DFT results

ordered Cu2Hf0.5Zr0.5Se3 (space group #6) / mBEEF (remark: doubtful: it includes the strain energy of another functional's geometry) / excess enthalpy over a mechanical mixture of P21/m Cu2HfSe3 and P21/m Cu2ZrSe3: 0.198 meV per atom